DFT (PBEsol) gives infinite-layer CaFeO<sub>2</sub> (#123) a net moment of 1.00 μB/atom.

HSE12 predicts that the (100) surface plane of tetragonal FeCu<sub>8</sub> (#139) (7.6 Å film) (remark: not the ground state; doubtful: it includes the strain energy of another functional's geometry) has a surface energy of 1.49 J/m2.

r2SCAN meta-GGA predicts that the (11-20) surface plane of rhombohedral Hf<sub>2</sub>ZrN<sub>2</sub> (#160) (6.4 Å film) has a work function of 3.51 eV.

r²SCAN+SOC predicts that HgTl (Pm-3m) has a density of states within about 0.2 eV of the Fermi level of 0.552 states/eV per atom and a mean Fermi velocity of 10.18 10⁵ m/s.

DFT (PBEsol) predicts that orthorhombic RbScGaF<sub>7</sub> (#38) has a bulk modulus of 87 GPa.

BEEF-vdW predicts that a zinc dopant on a platinum site (ZnPt) in tetragonal Pt<sub>2</sub>NiAl<sub>3</sub> (#115) (1 in 8) (remark: doubtful: it includes the strain energy of another functional's geometry) has a substitution energy of 2.14 eV.

HSE06 hybrid DFT predicts that the (010) surface of NbMo4 (Fmmm) (6.7 Å film) has a work function of 4.77 eV.

SevenNet-0 (machine-learned potential) predicts that a neutral yttrium vacancy (VY) in tetragonal Y<sub>2</sub>PdGe<sub>2</sub> (#127) (30-atom cell, from the pure elements) has a defect formation energy of 2.85 eV.

r2SCAN meta-GGA gives the (0001) surface of Ti4Co3 (P63/m) (10.5 Å film) a work function of 4.00 eV.

r2SCAN meta-GGA predicts that β-Si<sub>3</sub>N<sub>4</sub> (#176) has a hole mass (harmonic mean over directions) of 0.997 m_e.

TPSS predicts that orthorhombic Ta<sub>4</sub>Re<sub>3</sub>Ir (#47) (remark: doubtful: it includes the strain energy of another functional's geometry) has an energy of formation of -0.39 eV/atom.

DFT-LDA predicts that Re substituting for Sn in fluorite-type PtSn2 (Fm-3m) (1 in 16) (remark: doubtful: it includes the strain energy of another functional's geometry) has a substitution energy of 3.05 eV.

WC predicts that GaAl4P4As (Cm) (remark: doubtful: it includes the strain energy of another functional's geometry) has an energy of formation of -0.53 eV/atom.

r²SCAN+SOC predicts that the (101) surface plane of MoSi2-type Ti<sub>2</sub>Pd (14.7 Å film) has a work function of 3.24 eV.

PBEsol+D3 gives a neutral Li interstitial in Ca2GeP2 (Cmc21) (30-atom cell, from the pure elements) (remark: doubtful: it includes the strain energy of another functional's geometry) a defect formation energy of -0.19 eV.

PET-MAD-S 1.6 (machine-learned potential) predicts that rhombohedral PtPd<sub>2</sub>Te<sub>6</sub> (#148) has a volume of 25.7 Å³/atom.

HSE06 hybrid DFT predicts that a lithium dopant on a palladium site (LiPd) (site 2 of 2) in tetragonal WPd<sub>3</sub> (#139) (16.7% Li) has a density of states within about 0.4 eV of the Fermi level of 0.493 states/eV per atom.

HSE06 hybrid DFT gives the (100) surface plane of orthorhombic Ag<sub>3</sub>AsS<sub>4</sub> (#31) (11.6 Å film) an electron affinity of 4.09 eV.

optPBE-vdW gives monoclinic Mo<sub>2</sub>HfTaC<sub>2</sub>N<sub>2</sub> (#12) a calculated band gap of 0.00 eV.

DFT (PBEsol) gives a neutral fluorine vacancy (VF) in rhombohedral CsClF<sub>2</sub> (#166) (32-atom cell) a net spin moment of the cell of 1 μB and a largest spin moment on one atom of 0.455 μB.

rev-vdW-DF2 predicts that a neutral ruthenium vacancy (VRu) in hexagonal YRuGa (#187) (36-atom cell) has a density of states within about 0.4 eV of the Fermi level of 0.759 states/eV per atom.

r2SCAN meta-GGA predicts that the (110) surface plane of cubic PtPdCu<sub>2</sub> (#225) (6.3 Å film) (remark: doubtful) has a density of states within about 0.2 eV of the Fermi level of 1.236 states/eV per atom.

DFT (PBEsol) gives a neutral lanthanum antisite on the copper site (LaCu) in hexagonal LaPt<sub>3</sub>Cu<sub>2</sub> (#191) (36-atom cell) a density of states within about 0.4 eV of the Fermi level of 0.477 states/eV per atom.

DFT-LDA predicts that a neutral V vacancy (site 1 of 2) in W2V2S7Se (Cm) (24-atom cell) (remark: doubtful: the cell, or its vacuum, may be too small for this result) has a density of states within about 0.4 eV of the Fermi level of 0.264 states/eV per atom, a spin polarisation near the Fermi level of 0.18 %, a net spin moment of the cell of 0.342 μB and a largest spin moment on one atom of 0.116 μB.

PET-OMat-S (machine-learned potential) predicts that V substituting for Cr in CrIr3 (Pm-3m) (1 in 8) has a substitution energy of -1.05 eV.

HSE12s gives the (100) surface of Sn5Se5S (C2/m) (6.1 Å film) a calculated band gap of 0.00 eV.

BEEF-vdW gives a neutral Ge-on-Si antisite (site 2 of 3) in Co2Ni2Si3Ge5 (Cm) (36-atom cell, from the pure elements) (remark: doubtful: it includes the strain energy of another functional's geometry) a defect formation energy of 0.33 eV.

MACE-MPA-0+D3(BJ) (machine-learned potential) gives a neutral I interstitial in Ca2PbI6 (P-31m) (27-atom cell, from the pure elements) a defect formation energy of 0.89 eV.

DFT (PBEsol) predicts that tetragonal Pd<sub>5</sub>Au<sub>2</sub>Cu (#139) has a density of states within about 0.4 eV of the Fermi level of 1.093 states/eV per atom, a shear modulus (Hill average) of 58.28 GPa, a Young's modulus (Hill average) of 158.8 GPa, an elastic constant C11 of 298.0 GPa, an elastic constant C12 of 114.7 GPa and an elastic constant C13 of 165.6 GPa.

HSE06 hybrid DFT gives the (100) surface of ScTaO4 (Pmn21) (3.9 Å film) an electron affinity of 2.33 eV.

r2SCAN meta-GGA predicts that the (100) surface of Ca2Pd3Sb2 (C2/m) (5.0 Å film) has a work function of 3.73 eV.

HSE06 hybrid DFT gives orthorhombic CuCNSe (#36) a calculated band gap of 3.10 eV.